Simulation summary

Compound	Case	Theory	Remark	Result
Y<sub>3</sub>Ge<sub>5</sub>(0001)/Ge(111) contact with Sb dopant atoms on interfacial Ge sites	sheet concentration of 1.2×10¹⁴ atoms/cm²	r²SCAN	an idealized interface; this method failed its lab check	energy difference ΔE for Ge-site substitution in bulk-like Ge, measured from the main interface site 0.83 eV; substitutional dopant energy in the sixth germanium atomic layer from the interface, referenced to the primary interface site 0.76 eV; ΔE (substituting for Ge in Ge atomic layer 3, relative to the main interface site) 0.71 eV; dopant energy on the Ge lattice site in the second Ge atomic layer from the interface, relative to the primary interface site 0.45 eV; energy for Ge-site substitution in the second Y<sub>3</sub>Ge<sub>5</sub> atomic layer with respect to the main interfacial site 0.00 eV; energy for Ge-site substitution in the Y<sub>3</sub>Ge<sub>5</sub> interior with respect to the main interfacial site -0.04 eV
substitutional O on the As site at the In<sub>0.5</sub>Al<sub>0.5</sub>As/In<sub>0.5</sub>Ga<sub>0.5</sub>As(001) interface	sheet concentration of 1.44×10¹⁴ atoms/cm²	HSE06	-	energy for As-site substitution in the In<sub>0.5</sub>Ga<sub>0.5</sub>As interior with respect to the main interfacial site 1.02 eV; energy for As-site substitution in the second In<sub>0.5</sub>Al<sub>0.5</sub>As atomic layer with respect to the main interfacial site 0.00 eV; energy for As-site substitution in the In<sub>0.5</sub>Al<sub>0.5</sub>As interior with respect to the main interfacial site 0.01 eV
Co in place of Ni at the interface of NiSi(101) on Si(111)	1.95×10¹⁴ per cm²	r²SCAN	an idealized interface; this method failed its lab check	energy of an interstitial in Si away from the interface, relative to the main interface site 2.68 eV; energy for Ni-site substitution in the second NiSi atomic layer with respect to the main interfacial site 0.00 eV; energy for Ni-site substitution in the NiSi interior with respect to the main interfacial site 0.15 eV
Ni substituting for Ti at the TiSi(111)/Si(001) interface	sheet concentration of 1.12×10¹⁴ atoms/cm²	r²SCAN	another sort of site lies lower; an idealized interface; this method failed its lab check	energy of an interstitial in Si away from the interface, relative to the main interface site 1.07 eV; energy difference ΔE for Si-site substitution in the first Si atomic layer, measured from the main interface site -0.74 eV; energy for Ti-site substitution in the second TiSi atomic layer with respect to the main interfacial site 0.00 eV; energy to move the dopant from the main interface site to the Ti site in the third atomic layer of TiSi 0.19 eV; energy for Ti-site substitution in the TiSi interior with respect to the main interfacial site 0.97 eV
GaP on Si(001) with B incorporated on Si sites at the interface	sheet concentration of 1.69×10¹⁴ atoms/cm²	HSE06	-	energy difference ΔE for Si-site substitution in bulk-like Si, measured from the main interface site 0.26 eV; dopant energy on the Si lattice site in the second Si atomic layer from the interface, relative to the primary interface site 0.00 eV
Na interstitial at the interface between the Ge layer and the underlying Si<sub>0.25</sub>Ge<sub>0.75</sub>(001)	sheet concentration of 1.59×10¹⁴ atoms/cm²	r²SCAN	the alloy is an ordered stand-in	energy difference, bulk interstitial in Si<sub>0.25</sub>Ge<sub>0.75</sub> minus principal interface site -0.02 eV; energy difference, interfacial interstitial minus principal interface site 0.00 eV; energy of an interstitial in Ge away from the interface, relative to the main interface site 0.04 eV
substitutional S on the As site at the In<sub>0.25</sub>Ga<sub>0.75</sub>As/GaAs(001) interface	sheet concentration of 1.56×10¹⁴ atoms/cm²	HSE06	-	energy for As-site substitution in the GaAs interior with respect to the main interfacial site 0.13 eV; energy for As-site substitution in the second GaAs atomic layer with respect to the main interfacial site 0.11 eV; relative energy E<sub>rel</sub> at the arsenic site in the 1st atomic plane of In<sub>0.25</sub>Ga<sub>0.75</sub>As (main interface site taken as zero) 0.00 eV; energy for As-site substitution in the In<sub>0.25</sub>Ga<sub>0.75</sub>As interior with respect to the main interfacial site -0.04 eV
O_N at the TiN(111)/GaN(10-10) interface	sheet concentration of 3.03×10¹⁴ atoms/cm²	r²SCAN	the contact is strongly strained; a lone dopant may differ; an idealized interface; this method failed its lab check on Si and Ge	energy for N-site substitution in the TiN interior with respect to the main interfacial site 1.68 eV
NiSi(101)/Si(111) contact with Al dopant atoms on interfacial Si sites	sheet concentration of 1.95×10¹⁴ atoms/cm²	r²SCAN	an idealized interface; this method failed its lab check	energy difference ΔE for Si-site substitution in bulk-like Si, measured from the main interface site 1.53 eV; substitutional dopant energy in the sixth silicon atomic layer from the interface, referenced to the primary interface site 1.48 eV; ΔE (substituting for Si in Si atomic layer 3, relative to the main interface site) 1.27 eV; energy difference ΔE for Si-site substitution in the first Si atomic layer, measured from the main interface site 1.11 eV; relative energy E<sub>rel</sub> at the silicon site in the 1st atomic plane of NiSi (main interface site taken as zero) 0.13 eV; energy for Si-site substitution in the second NiSi atomic layer with respect to the main interfacial site 0.18 eV
Ga substituting for Si at the interface between Ti<sub>3</sub>SiC<sub>2</sub>(0001) and 4H-SiC(0001)	sheet concentration of 3.05×10¹⁴ atoms/cm²	r²SCAN	a lone dopant may differ; an idealized interface; this method failed its lab check on Si and Ge	energy cost of moving the impurity from the main interface site to an Si site deep inside the 4H polytype of SiC 1.07 eV; energy of the impurity substituting for Si in the fifth atomic layer of 4H-SiC, relative to the main interface site 0.74 eV; substitutional site energy on the silicon sublattice, third atomic layer of 4H-SiC, with the main interface site as zero 0.28 eV; ΔE for Si-site substitution in atomic layer 1 of 4H-SiC, referenced to the main interface site 0.00 eV; energy for Si-site substitution in the Ti<sub>3</sub>SiC<sub>2</sub> interior with respect to the main interfacial site -1.24 eV
O_N at the Pt(311)/GaN(10-10) interface	sheet concentration of 2.02×10¹⁴ atoms/cm²	HSE06	a lone dopant may differ; an idealized interface; the same calculation in r2SCAN failed its lab check on Si and Ge	energy for N-site substitution in the GaN interior with respect to the main interfacial site 1.89 eV; energy to move the dopant from the main interface site to the N site in the third atomic layer of GaN 0.51 eV; energy for N-site substitution in the second GaN atomic layer with respect to the main interfacial site 0.00 eV
Ga_Ge or Ga_Si substitutional defect at the CoSi<sub>2</sub>(001)/Si<sub>0.5</sub>Ge<sub>0.5</sub>(001) interface	sheet concentration of 1.62×10¹⁴ atoms/cm²	HSE06	another sort of site lies lower; the contact is strongly strained; an idealized interface; the same calculation in r2SCAN failed its lab check	energy for Si-site substitution in the Si<sub>0.5</sub>Ge<sub>0.5</sub> interior with respect to the main interfacial site 0.56 eV; energy to move the dopant from the main interface site to the Si site in the third atomic layer of Si<sub>0.5</sub>Ge<sub>0.5</sub> 0.36 eV; energy for Si-site substitution in the second CoSi<sub>2</sub> atomic layer with respect to the main interfacial site 0.00 eV; energy for Si-site substitution in the CoSi<sub>2</sub> interior with respect to the main interfacial site 0.55 eV
interfacial Sb_Ge or Sb_Si defect in the Si<sub>0.5</sub>Ge<sub>0.5</sub>/Si(110) heterostructure	sheet concentration of 1.19×10¹⁴ atoms/cm²	HSE06	the alloy is an ordered stand-in	energy difference ΔE for Si-site substitution in bulk-like Si, measured from the main interface site -0.02 eV; ΔE (substituting for Si in Si atomic layer 3, relative to the main interface site) 0.00 eV; relative energy E<sub>rel</sub> at the germanium site in the 1st atomic plane of Si<sub>0.5</sub>Ge<sub>0.5</sub> (main interface site taken as zero) 0.00 eV; energy for Ge-site substitution in the Si<sub>0.5</sub>Ge<sub>0.5</sub> interior with respect to the main interfacial site 0.01 eV
H as an interstitial at the interface of Pt(001) on GaAs(001)	1.56×10¹⁴ per cm²	r²SCAN	an idealized interface; this method failed its lab check on Si and Ge	energy difference, bulk interstitial in GaAs minus principal interface site 1.90 eV; energy difference, interfacial interstitial minus principal interface site 0.00 eV; energy of an interstitial in Pt away from the interface, relative to the main interface site 0.61 eV
Zn in place of Ge or Si at the interface of Si on Si0.75Ge0.25(001)	1.66×10¹⁴ per cm²	r²SCAN	the alloy is an ordered stand-in	energy for Si-site substitution in the Si<sub>0.75</sub>Ge<sub>0.25</sub> interior with respect to the main interfacial site 0.03 eV; energy for Ge-site substitution in the Si<sub>0.75</sub>Ge<sub>0.25</sub> interior with respect to the main interfacial site 0.06 eV; ΔE (replacing Si in Si<sub>0.75</sub>Ge<sub>0.25</sub> atomic layer 6, with respect to the main interface site) -0.02 eV; energy to move the dopant from the main interface site to the Ge site in the third atomic layer of Si<sub>0.75</sub>Ge<sub>0.25</sub> 0.08 eV; energy to move the dopant from the main interface site to the Si site in the third atomic layer of Si<sub>0.75</sub>Ge<sub>0.25</sub> 0.00 eV; energy for Si-site substitution in the second Si<sub>0.75</sub>Ge<sub>0.25</sub> atomic layer with respect to the main interfacial site 0.02 eV
F interstitial at the NiSi(100)/Si(111) interface	sheet concentration of 1.3×10¹⁴ atoms/cm²	HSE06	another sort of site lies lower; the contact is strongly strained; an idealized interface; the same calculation in r2SCAN failed its lab check	energy of an interstitial in Si away from the interface, relative to the main interface site 1.35 eV; energy difference, interfacial interstitial minus principal interface site 0.00 eV; energy difference ΔE for Si-site substitution in the first Si atomic layer, measured from the main interface site -0.22 eV; energy difference, bulk interstitial in NiSi minus principal interface site 2.93 eV
substitutional Pd on the Co site at the CoSi<sub>2</sub>(001)/Si<sub>0.5</sub>Ge<sub>0.5</sub>(001) interface	sheet concentration of 1.62×10¹⁴ atoms/cm²	HSE06	the contact is strongly strained; an idealized interface; the same calculation in r2SCAN failed its lab check	energy to move the dopant from the main interface site to the Co site in the third atomic layer of CoSi<sub>2</sub> 0.00 eV; energy for Co-site substitution in the CoSi<sub>2</sub> interior with respect to the main interfacial site -0.23 eV
N substituting for Ge or Si at the Ti<sub>5</sub>Si<sub>3</sub>(0001)/Si<sub>0.5</sub>Ge<sub>0.5</sub>(111) interface	sheet concentration of 1.88×10¹⁴ atoms/cm²	r²SCAN	another sort of site lies lower; the contact is strongly strained; a lone dopant may differ; an idealized interface; this method failed its lab check	energy for Si-site substitution in the second Ti<sub>5</sub>Si<sub>3</sub> atomic layer with respect to the main interfacial site 0.00 eV; energy difference, bulk interstitial in Ti<sub>5</sub>Si<sub>3</sub> minus principal interface site -1.36 eV; energy for Si-site substitution in the Ti<sub>5</sub>Si<sub>3</sub> interior with respect to the main interfacial site 3.46 eV
MoSi<sub>2</sub>(001)/Si(110) contact with Se dopant atoms on interfacial Si sites	sheet concentration of 1.59×10¹⁴ atoms/cm²	HSE06	the contact is strongly strained; an idealized interface; the same calculation in r2SCAN failed its lab check	energy difference ΔE for Si-site substitution in bulk-like Si, measured from the main interface site 1.68 eV; dopant energy on the Si lattice site in the second Si atomic layer from the interface, relative to the primary interface site 0.36 eV; energy difference ΔE for Si-site substitution in the first Si atomic layer, measured from the main interface site 0.00 eV; energy for Si-site substitution in the MoSi<sub>2</sub> interior with respect to the main interfacial site 1.61 eV
As substituting for Ge or Si at the Ti<sub>5</sub>Si<sub>3</sub>(0001)/Si<sub>0.5</sub>Ge<sub>0.5</sub>(111) interface	sheet concentration of 1.88×10¹⁴ atoms/cm²	r²SCAN	another sort of site lies lower; the contact is strongly strained; an idealized interface; this method failed its lab check	energy for Si-site substitution in the second Ti<sub>5</sub>Si<sub>3</sub> atomic layer with respect to the main interfacial site 0.00 eV; energy to move the dopant from the main interface site to the Si site in the third atomic layer of Ti<sub>5</sub>Si<sub>3</sub> 0.32 eV; energy difference, bulk interstitial in Ti<sub>5</sub>Si<sub>3</sub> minus principal interface site -1.44 eV; energy for Si-site substitution in the Ti<sub>5</sub>Si<sub>3</sub> interior with respect to the main interfacial site 0.27 eV
Zn in place of Ge or Si at the interface of Si0.5Ge0.5 on Si(111)	1.95×10¹⁴ per cm²	r²SCAN	the alloy is an ordered stand-in	energy difference ΔE for Si-site substitution in bulk-like Si, measured from the main interface site 0.45 eV; substitutional dopant energy in the sixth silicon atomic layer from the interface, referenced to the primary interface site 0.45 eV; ΔE (substituting for Si in Si atomic layer 3, relative to the main interface site) 0.42 eV; energy difference ΔE for Si-site substitution in the first Si atomic layer, measured from the main interface site 0.30 eV; relative energy E<sub>rel</sub> at the germanium site in the 1st atomic plane of Si<sub>0.5</sub>Ge<sub>0.5</sub> (main interface site taken as zero) 0.08 eV; relative energy E<sub>rel</sub> at the silicon site in the 1st atomic plane of Si<sub>0.5</sub>Ge<sub>0.5</sub> (main interface site taken as zero) 0.03 eV
In substituting for Si at the C54-TiSi<sub>2</sub>(311)/Si(111) interface	sheet concentration of 1.3×10¹⁴ atoms/cm²	r²SCAN	the contact is strongly strained; an idealized interface; this method failed its lab check	energy difference ΔE for Si-site substitution in bulk-like Si, measured from the main interface site 1.37 eV; substitutional dopant energy in the sixth silicon atomic layer from the interface, referenced to the primary interface site 1.25 eV; ΔE (substituting for Si in Si atomic layer 3, relative to the main interface site) 0.76 eV; dopant energy on the Si lattice site in the second Si atomic layer from the interface, relative to the primary interface site 0.00 eV; energy difference ΔE for Si-site substitution in the first Si atomic layer, measured from the main interface site 0.00 eV; segregation-profile energy at the Si site in the bulk-like region of C54-TiSi<sub>2</sub>, zero at the main interface site 1.18 eV
In<sub>0.25</sub>Ga<sub>0.75</sub>N/GaN(0001) heterojunction with an interfacial F interstitial	sheet concentration of 2.85×10¹⁴ atoms/cm²	HSE06	-	energy difference, bulk interstitial in GaN minus principal interface site 0.62 eV; energy difference, interfacial interstitial minus principal interface site 0.00 eV; energy difference, bulk interstitial in In<sub>0.25</sub>Ga<sub>0.75</sub>N minus principal interface site -0.03 eV
Mo in place of Ti at the interface of C54-TiSi2(111) on Si(001)	1.12×10¹⁴ per cm²	HSE06	an idealized interface; the same calculation in r2SCAN failed its lab check	energy relative to the main interface site for a dopant substituting for Ti in the 3rd atomic layer of C54-TiSi<sub>2</sub> 0.00 eV; segregation-profile energy at the Ti site in the bulk-like region of C54-TiSi<sub>2</sub>, zero at the main interface site 0.07 eV